First-principles data

According to DFT-PBE, C54 TiGe2 (Fddd) has an energy of formation of -0.4 eV per atom. At the PBE+D3(BJ) level, the neutral selenium self-interstitial (Se(i)) in BiSb3Se3Te3 (Cm) (30-atom supercell, referenced to the pure elements) shows a defect formation energy of 1.4 eV. At the DFT-PBE level, the (111) surface of C (Fd-3m) (16.5 Å film, hydrogen-capped) shows an electron affinity of 0.8 eV. At the DFT-r2SCAN level, Ta2BP (R-3m) shows a lattice constant a of 3.360 Å and a lattice constant c of 17.32 Å. At the PBE+D3(BJ) level, cadmium on the bismuth site (CdBi) in demicheleite-(Br) (BiSBr) (substitution level 1/8) shows a net spin moment of the cell of 1 μB and a largest spin moment on one atom of 0.298 μB. Measurements on Fe2O3 (hematite, R-3c) find an ordered moment of 4.9 μB (for Fe, bulk). At the DFT-PBEsol level, Fe2O3 (R-3c) shows a density of states within about 0.2 eV of the Fermi level of 0.792 states/eV per atom, a spin polarisation near the Fermi level of -98.53 % and a largest spin moment on one atom of 0.939 μB. At the MACE-MPA-0 (machine-learned potential) level, a (1 0 1)-oriented α-Pt2Si surface (16.4 Å thick layer) (remark: doubtful) shows a surface energy of 1.4 J/m². At the DFT-PBE level, Al2GaInO6 (R3) shows a bulk modulus of 195 GPa. At the HSE06@PBE level, a (0 1 0)-oriented ordered Hf0.5Zr0.5O2 surface (Pc) (5.0 Å thick layer) shows an electron affinity of 3.1 eV. At the DFT-PBE level, a (11-20)-oriented Al2GaP2As surface (P3m1) (3.9 Å thick layer) shows an electron affinity of 3.5 eV. At the WC level, Pb3CdSn2TeSe5 (Cmmm) (remark: doubtful: it includes the strain energy of another functional's geometry) shows an energy of mixing from Pb3CdSn2Te6 and Pb3CdSn2Se6 in the Cmmm structure of 11.71 meV/atom. According to DFT-PBEsol, lanthanum on the strontium site (LaSr) in SrLi2 (Fd-3m) (substitution level 1/16) has a substitution energy of 0.6 eV. At the DFT-PBE level, a (11-20)-oriented ordered GaP0.5As0.5 surface (P3m1) (5.9 Å thick layer) shows an electron affinity of 4.5 eV. At the DFT (LDA) level, bismuth on the tin site (BiSn) in SnMg2Se3 (Immm) (substitution level 1/5) (remark: doubtful: it includes the strain energy of another functional's geometry) shows a substitution energy of 1.3 eV. At the PET-OMAD-S (machine-learned potential) level, Zn2HgCd2SeS4 (Cm) shows a volume of 23 Å³ per atom. According to LAK, the (10-10) surface of wurtzite AlP (P63mc) (13.5 Å film) has an electron affinity of 3.7 eV.